First-principles data

r²SCAN gives the (0001) facet of As5Ti4 [P-6m2] a γ_surf of 0.63 J/m^2.
HSE (33% exact exchange) with Kumagai-Oba correction gives GaSb:Be ([Be] = 10^20.7 cm⁻³, growth temperature 700 °C, anion share 0.79) an acceptor binding energy of 0.0107 eV.